DFT results

ordered Ta₀.₅Nb₀.₅P (Imm2)
functional: DFT-r2SCAN
density: 8.800 g/cm^3
mean nearest-neighbour (NN) spacing: 2.532 Å

MoPtNiAl₃ (Amm2)
functional: DFT-r2SCAN
largest Mo–ligand distance in the first coordination shell: 2.955 Å

TaMo2ReS8 (Pmm2)
functional: vdW-DF-C09
calculated direct band gap: 1.428 eV

Li2AgAl (Fm-3m)
functional: RPBE
bulk modulus B0: 42 GPa

K₂SnCl₆ (P2₁/c), +1.6% (010) biaxial strain
functional: DFT-PBEsol
remark: doubtful
hole conductivity effective mass (directional harmonic mean): 2.920 m0

TaN (P6₃/mmc)
functional: AM05
near-Fermi-level density of states (DOS, window half-width ≈ 0.2 eV): 0.168 states/eV per atom
mean Fermi velocity ⟨vF⟩: 4.477 10⁵ m/s

Ge2Si3 (R-3m), +1.5% biaxial strain in the (11-20) plane
functional: PET-OMAD-S (machine-learned potential)
V/N: 21.5 Å3/atom

AgAl7 (P-6m2)
functional: DFT-PBE
calculated band gap Eg: 0.00 eV

ZrSe₃ (P2₁/m), +1% [010] uniaxial strain
functional: GFN1-xTB (tight binding)
strain energy: 0.613 meV atom⁻¹
uniaxial stress σ (positive in tension): 0.912 GPa

CoCu3Al5 (P2/m), at 4 GPa
functional: PW91
near-Fermi-level density of states (DOS, window half-width ≈ 0.2 eV): 0.425 states/eV per atom
near-EF spin polarization: -3.78 %

monoclinic In₂Ge₂O₇, strained +5.4% in shear between [100] and [010]
functional: DFT-PBE
hole conductivity effective mass (directional harmonic mean): 1.280 m0

Mg₂ZrO₄ (Fd3̄m)
functional: WC
ΔEf: -3.11 eV per atom

ordered Na₀.₅Li₀.₅TiO₂ (C2/m), +1% (001) biaxial strain
functional: MACE-MPA-0 (machine-learned potential)
strain energy: 1.652 meV atom⁻¹
average in-plane stress (tensile positive): 2.545 GPa

Ge3SO6 (Cmcm), at 2 GPa
functional: DFT (LDA)
a-axis lattice constant: 9.652 Å
cell length b: 10.27 Å
lattice constant c: 5.379 Å
density: 4.308 g/cm^3
mean nearest-neighbour (NN) spacing: 1.738 Å

ordered Ge₀.₅Si₂.₅N₄ (Pm), +2.25% (001) biaxial strain
functional: MACE-MPA-0+D3(BJ) (machine-learned potential)
strain energy: 14.28 meV atom⁻¹
average in-plane stress (tensile positive): 9.191 GPa

Cr₃NiSb₄ (P3̄m1)
functional: DFT (LDA)
remark: doubtful: it includes the strain energy of another functional's geometry
ΔEf: 0.19 eV per atom